Crystal & Case & Functional & Remark & Result \\
\hline
clean TiO2 anatase (101) & ordered monolayer of the phosphonic acid C12H27O3P (R-PO(OH)2 → RPO3H* + H*, R = dodecyl, H* on a surface anion), coverage 5.17 molecules nm⁻², 2 per surface cell & optB88-vdW on rev-vdW-DF2 geometries & this kind of calculation missed its lab check; such changes were mostly too negative; protons moved, so the layer isn't quite the equation's product & surface-dipole contribution to the work function change on coating (vacuum-level step, no band bending) -1.43 eV \\
pristine (100) facet of Cu & ordered monolayer of the alkyne C20H38 (R-C≡CH → RCC* + ½ H2, R = octadecyl), coverage 3.94 molecules nm⁻², 1 per surface cell & BEEF-vdW on rev-vdW-DF2 geometries & this kind of calculation missed its lab check; such changes were mostly too negative & work function shift relative to the uncoated surface -1.43 eV \\
bare Mo(110) & ordered monolayer of the phosphonic acid C12H24F3O3P (R-PO(OH)2 → RPO3H* + ½ H2, R = 12,12,12-trifluorododecyl), 4.09 molecules per nm², 2 per cell & optB88-vdW on rev-vdW-DF2 geometries & this kind of calculation missed its lab check; such changes were mostly too negative; noisy by about 0.05 eV & work function shift relative to the uncoated surface -0.47 eV \\
pristine (110) facet of W & ordered monolayer of the phosphonic acid C8H19O3P (R-PO(OH)2 → RPO3* + H2, R = octyl), coverage 4.72 molecules nm⁻², 1 per surface cell & BEEF-vdW on rev-vdW-DF2 geometries & this kind of calculation missed its lab check; such changes were mostly too negative & work function shift relative to the uncoated surface -1.59 eV \\
H/Si(100)-(2×1) (1 H on each dimer atom) & ordered monolayer of the alkyne C12H5F17 (Si-H* + R-C≡CH → Si-CH=CHR*, R = 1H,1H,2H,2H-perfluorodecyl), coverage 3.38 molecules nm⁻², 2 per surface cell & BEEF-vdW on rev-vdW-DF2 geometries & this kind of calculation missed its lab check; such changes were mostly too negative & surface-dipole contribution to the work function change on coating (vacuum-level step, no band bending) 0.83 eV \\
pristine α-Al2O3(0001) & ordered monolayer of the carboxylic acid C13H26O2 (R-COOH → RCOO* + H*, R = dodecyl, H* on a surface anion), coverage 3.41 molecules nm⁻², 2 per surface cell & BEEF-vdW on rev-vdW-DF2 geometries & this kind of calculation missed its lab check; such changes were mostly too negative & surface-dipole contribution to the work function change on coating (vacuum-level step, no band bending) -0.74 eV \\
adsorbate-free monoclinic HfO2(-111) surface & ordered monolayer of the thiol C11H24OS (R-SH → RS* + H*, R = 11-hydroxyundecyl, H* on a surface anion), coverage 4.58 molecules nm⁻², 2 per surface cell & rev-vdW-DF2 & this kind of calculation missed its lab check; such changes were mostly too negative; protons moved, so the layer isn't quite the equation's product & surface-dipole contribution to the work function change on coating (vacuum-level step, no band bending) 0.51 eV \\
pristine (0001) facet of Ru & ordered monolayer of the carboxylic acid C3H6O2 (R-COOH → RCOO* + ½ H2, R = ethyl), coverage 3.97 molecules nm⁻², 1 per surface cell & optB88-vdW on rev-vdW-DF2 geometries & this kind of calculation missed its lab check; such changes were mostly too negative; noisy by about 0.05 eV & work function shift relative to the uncoated surface -1.60 eV \\
clean Cu2O(111) surface & ordered monolayer of the amine C12H27N (R-NH2 → RNH2*, R = dodecyl), coverage 4.84 molecules nm⁻², 3 per surface cell & optB88-vdW on rev-vdW-DF2 geometries & this kind of calculation missed its lab check; such changes were mostly too negative; a non-stoichiometric surface may be more stable; not every molecule is bonded to the surface; includes a rearrangement of the surface & surface-dipole contribution to the work function change on coating (vacuum-level step, no band bending) -2.42 eV \\
clean TiN(100) surface & ordered monolayer of the carboxylic acid C11H5F17O2 (R-COOH → RCOO* + ½ H2, R = 1H,1H,2H,2H-perfluorodecyl), coverage 3.74 molecules nm⁻², 2 per surface cell & BEEF-vdW on rev-vdW-DF2 geometries & this kind of calculation missed its lab check; such changes were mostly too negative & work function shift relative to the uncoated surface 2.41 eV \\
α-quartz SiO2(0001) with 9.7 geminal silanols per nm² & ordered monolayer of the aminosilane C22H49NSi (O-H* + R-SiMe2(NMe2) → O-SiMe2R* + HNMe2, R = octadecyl), 3.25 molecules per nm², 2 per cell & BEEF-vdW on rev-vdW-DF2 geometries & this kind of calculation missed its lab check; such changes were mostly too negative & surface-dipole contribution to the work function change on coating (vacuum-level step, no band bending) -1.24 eV \\